Computed values

ZnF2(110) with a single extra ZnF2 formula unit, ligand transfer F* + AlCl(CH3)2 → CH3* + AlFCl(CH3), which hands CH3 to the added Zn atom (originally bonded to 5 F), 1.65 nm² cell; transition-state theory on HSE06-D3(BJ)//r2SCAN+rVV10 (remark: r2SCAN+rVV10 missed its lab check on barriers; a higher saddle may lie on the way; a surface atom is also pulled from its site; the products lie above the transition state); log10(k/s⁻¹) from the adsorbed state at 150 °C 8.2; log10(k/s⁻¹) from the adsorbed state at 250 °C 9.1; log10(k/s⁻¹) from the adsorbed state at 350 °C 9.7
NH2/NH-terminated β-Si3N4(0001) (6.0 NH2 nm⁻², 6.0 NH nm⁻²), reaction N-H* + Cu(dmap)2 → N-Cu(dmap)* + Hdmap (first ligand exchange; dmap = 1-dimethylamino-2-propoxo), 1.50 nm² cell; transition-state theory on rev-vdW-DF2//r2SCAN+rVV10 (remark: r2SCAN+rVV10 missed its lab check on barriers; the products lie above the transition state); log10(k/s⁻¹) from the adsorbed state at 100 °C 1.0; log10(k/s⁻¹) from the adsorbed state at 200 °C 3.5; log10(k/s⁻¹) from the adsorbed state at 300 °C 5.1; log10(k/s⁻¹) from the adsorbed state at 400 °C 6.2
α-cristobalite SiO2(101) with 4.9 single silanols per nm², etch step (*O)3Si(CH3) + HF(g) + H2O(g) → (*O)3SiF + CH4(g) + H2O(g) (HF replacing CH3, with H2O as the proton's relay), 1.63 nm² cell; transition-state theory on rev-vdW-DF2//r2SCAN+rVV10 (remark: r2SCAN+rVV10 missed its lab check on barriers; a higher saddle may lie on the way; a lower path may exist; other bonds change too); log10(k/s⁻¹) for barrier crossing from the adsorbed state at 25 °C -23.2; log10(k/s⁻¹) for barrier crossing from the adsorbed state at 250 °C -8.3; log10(k/s⁻¹) for barrier crossing from the adsorbed state at 600 °C -0.3
H/Si0.5Ge0.5(100)-(2×1) with 1 H on every dimer atom, reaction Si-H* + Si2Cl6 → Si-Si(SiCl3)Cl2* + HCl (ligand exchange on a hydrogen-ended surface; SiCl3 = trichlorosilyl), 1.22 nm² cell; transition-state theory on rev-vdW-DF2//r2SCAN+rVV10 (remark: not checked against measurements; one random arrangement of the alloy); log10(k/s⁻¹) from the adsorbed state at 300 °C -1.3; log10(k/s⁻¹) from the adsorbed state at 400 °C 0.9
Ge(001) 2×1 surface without co-adsorbates, reaction Si2H5* → SiH(SiH3)* + H* (decomposition of an adsorbed fragment; the group's H moves to a surface Ge atom that is bonded to its site, and its Si atom bonds to a surface Ge atom that is bonded to its site) at neighbouring atoms of two dimers in one row (Ge-Si2H5 and Ge-H), 2.56 nm² cell; transition-state theory on rev-vdW-DF2//r2SCAN+rVV10 (remark: r2SCAN+rVV10 missed its lab check on barriers; a state with two lone dangling bonds may have a lower, spin-polarized form); common logarithm of the rate constant in s⁻¹ for going from the path's initial state over the barrier at 300 °C 7.5; common logarithm of the rate constant in s⁻¹ for going from the path's initial state over the barrier at 400 °C 8.3; common logarithm of the rate constant in s⁻¹ for going from the path's initial state over the barrier at 500 °C 9.0
bare Ta(110), reaction SiH2Cl* → SiH2* + Cl* (further dissociation; following SiH2Cl2 → SiH2Cl* + Cl*; the grafted Si is bonded to three Ta of the surface), 1.23 nm² cell; transition-state theory on RPBE//r2SCAN+rVV10 (remark: not checked against measurements; its electronic state is in doubt); lg(k/s⁻¹) at 100 °C 6.2; lg(k/s⁻¹) at 200 °C 7.6; lg(k/s⁻¹) at 300 °C 8.6; lg(k/s⁻¹) at 400 °C 9.2
clean (10-10) surface of GaN, reaction NH3(g) → NH2* + H* (dissociative adsorption; NH2 goes to the Ga atom and H to the N atom) at two top atoms that face each other across a trough (bare Ga and bare N), 1.32 nm² cell; transition-state theory on r2SCAN+rVV10 (remark: this method missed its lab check on barriers); log10(k/s⁻¹) from the adsorbed state at 700 °C 12.4
hydroxylated (0001) surface of hexagonal La2O3 with 10.0 OH groups per nm², reaction OH* + H2O2 → OOH* + H2O (surface group's replacement), 1.20 nm² cell; transition-state theory on ωB97M-V//r2SCAN+rVV10 (remark: not checked against measurements; a higher saddle may lie on the way; the barrier may be largely the molecule's release from another site; the product isn't quite the equation's; the products lie above the transition state); log10(k/s⁻¹) from the adsorbed state at 100 °C 6.5; log10(k/s⁻¹) from the adsorbed state at 200 °C 7.9; log10(k/s⁻¹) from the adsorbed state at 300 °C 8.8; log10(k/s⁻¹) from the adsorbed state at 400 °C 9.4
otherwise clean InP(110), reaction CH3* → CH2* + H* (decomposition of an adsorbed fragment; the group's H moves to a surface P atom that is three or more bonds from its site, and its C atom bonds to a surface In atom that is two bonds from its site) at two bonded surface atoms (In-CH3 and P-H), 1.47 nm² cell; transition-state theory on ωB97M-V//r2SCAN+rVV10 (remark: r2SCAN+rVV10 missed its lab check on barriers); lg(k/s⁻¹) at 400 °C -11.1; lg(k/s⁻¹) at 550 °C -6.8; lg(k/s⁻¹) at 700 °C -3.8
amorphous InGaZnO4 with an areal OH density of 6.9 groups/nm², reaction O-SiHCl2* + H2O → O-SiHCl(OH)* + HCl (co-reactant's ligand exchange; following O-H* + SiHCl3 → O-SiHCl2* + HCl; the grafted Si is bonded to one O of the surface), 1.16 nm² cell; transition-state theory on rev-vdW-DF2//r2SCAN+rVV10 (remark: r2SCAN+rVV10 missed its lab check on barriers; a higher saddle may lie on the way; a lower path may exist; one patch of a glass that a learned potential made); log10(k/s⁻¹) from the adsorbed state at 300 °C 1.7; log10(k/s⁻¹) from the adsorbed state at 400 °C 3.2
hydroxylated m-HfO2(-111) (2.3 terminal OH nm⁻², 2.3 bridging OH nm⁻²), reaction W(CO)6 → W(CO)5* + CO (neutral ligand's displacement), 1.31 nm² cell; transition-state theory on ωB97M-V//r2SCAN+rVV10 (remark: not checked against measurements; a more strongly bound state lies off this path; the barrier may be largely the molecule's release from another site); log10(k/s⁻¹) from the adsorbed state at 100 °C -7.1; log10(k/s⁻¹) from the adsorbed state at 200 °C -2.9; log10(k/s⁻¹) from the adsorbed state at 300 °C -0.2; log10(k/s⁻¹) from the adsorbed state at 400 °C 1.8
Nb(110) with 3.3 Cl/nm² on the terrace, etch step *NbCl3 + *Cl → NbCl4(g) (the Nb is an adatom, and takes Cl from the terrace), 1.23 nm² cell; transition-state theory on rev-vdW-DF2//r2SCAN+rVV10 (remark: not checked against measurements; a higher saddle may lie on the way; the products lie above the transition state; the saddle may be that of another motion); log10[k(25 °C)/s⁻¹] for crossing the barrier 6.3; log10[k(250 °C)/s⁻¹] for crossing the barrier 9.1; log10[k(600 °C)/s⁻¹] for crossing the barrier 10.6
TaN(0001) (θ phase), NH-terminated with every next-layer N site filled by NH, reaction N-H* + InMe3 → N-InMe2* + CH4 (first ligand exchange), 0.89 nm² cell; transition-state theory on r2SCAN+rVV10 (remark: this method missed its lab check on barriers; a structure isn't fully relaxed; its electronic state is in doubt); log10(k/s⁻¹) from the adsorbed state at 100 °C 2.2; log10(k/s⁻¹) from the adsorbed state at 200 °C 4.4; log10(k/s⁻¹) from the adsorbed state at 300 °C 5.9; log10(k/s⁻¹) from the adsorbed state at 400 °C 6.9
Si(100)-2×1 with the dangling bond of every dimer atom saturated by one F, etch step (*O)(*Si)(*SiF)SiF + HF(g) → (*O)(*Si)SiF2 + *SiHF (HF breaking the Si-Si dimer bond; O inserted in one of its back bonds), 1.18 nm² cell; transition-state theory on HSE06-D3(BJ)//r2SCAN+rVV10 (remark: r2SCAN+rVV10 missed its lab check on barriers); log10(k/s⁻¹) for barrier crossing from the adsorbed state at 25 °C -14.9; log10(k/s⁻¹) for barrier crossing from the adsorbed state at 250 °C -3.3; log10(k/s⁻¹) for barrier crossing from the adsorbed state at 600 °C 2.9
amorphous Si2N2O surface with 1.7 NH2/nm², 3.4 OH/nm² and 3.4 NH/nm², etch step (*NH)(*O)SiF2 + HF(g) + NH3(g) → (*NH)SiF3 + *OH + NH3(g) (HF breaking the Si-O back bond, with NH3 as the proton's relay; once the site has reacted with 1 HF), at the Si that starts bonded to F at 1.58, F at 1.60, O at 1.62 and N at 1.68 Å, whose 1.62 Å bond breaks, 1.18 nm² cell; transition-state theory on r2SCAN+rVV10 (remark: this method missed its lab check on barriers; a higher saddle may lie on the way; a proton is already shared or passed in the adsorbed state; its edge-sharing tetrahedra may be unusually reactive; one patch of a glass that a learned potential made; one site of one small amorphous model; the surface is metastable, as it has a lower form); log10(k/s⁻¹) for barrier crossing from the adsorbed state at 25 °C -17.7; log10(k/s⁻¹) for barrier crossing from the adsorbed state at 250 °C -5.3; log10(k/s⁻¹) for barrier crossing from the adsorbed state at 600 °C 1.3
bare TiN(100), reaction InMe3 → InMe2* + Me* (dissociative adsorption), 1.16 nm² cell; transition-state theory on r2SCAN+rVV10 (remark: this method missed its lab check on barriers; a structure isn't fully relaxed); log10(k/s⁻¹) from the adsorbed state at 100 °C 4.4; log10(k/s⁻¹) from the adsorbed state at 200 °C 6.1; log10(k/s⁻¹) from the adsorbed state at 300 °C 7.3; log10(k/s⁻¹) from the adsorbed state at 400 °C 8.1